LiCu2Sn in P63/mmc (compare: mixture) was studied in RPBE, where its volume in RPBE equals 16.09 Å³ per atom and its formation energy in RPBE equals -0.174 eV per atom.